Calculated properties

Within transition-state theory on HSE06-D3(BJ)//r2SCAN+rVV10, the reaction Si-H* + Si2Cl6 → Si-Si(SiCl3)Cl2* + HCl (ligand exchange on a hydrogen-ended surface; SiCl3 = trichlorosilyl) on 4H-SiC(0001), with one H on each top Si atom (0.98 nm² cell) (remark: not checked against measurements; on the hexagonally stacked one of this polytype's two terraces) is found to have a log10 of the rate of crossing the barrier in s⁻¹ (from the gas at 1 Torr, per free site, 100 °C) of -37.5, a log10 of the rate of crossing the barrier in s⁻¹ (from the gas at 1 Torr, per free site, 200 °C) of -29.4, a log10 of the rate of crossing the barrier in s⁻¹ (from the gas at 1 Torr, per free site, 300 °C) of -24.1, a log10 of the rate of crossing the barrier in s⁻¹ (from the gas at 1 Torr, per free site, 400 °C) of -20.3, a log10 of the rate constant of crossing the barrier in s⁻¹ (from the adsorbed state, 100 °C) of -32.5 and a log10 of the rate constant of crossing the barrier in s⁻¹ (from the adsorbed state, 200 °C) of -22.9.

The etch step (*Ge)(*Si)SiF2 + HF(g) → (*Si)SiF3 + *GeH (HF breaking the Si-Ge back bond; once the site has reacted with 1 HF) on Si0.5Ge0.5(100)-(2×1), with one H on each dimer atom (at a site where one Si atom starts bonded to F at 1.60, F at 1.60, Si at 2.35, Ge at 2.38 Å, 1.22 nm² cell) was studied in transition-state theory on HSE06-D3(BJ)//r2SCAN+rVV10 (remark: r2SCAN+rVV10 missed its lab check on barriers; one random arrangement of the alloy), where its log10 of the rate of crossing the barrier in s⁻¹ (from the gas at 1 Torr, per free site, 25 °C) equals -18.9, its log10 of the rate of crossing the barrier in s⁻¹ (from the gas at 1 Torr, per free site, 250 °C) equals -9.6, its log10 of the rate of crossing the barrier in s⁻¹ (from the gas at 1 Torr, per free site, 600 °C) equals -4.4 and its log10 of the rate constant of crossing the barrier in s⁻¹ (from the adsorbed state, 25 °C) equals -11.7.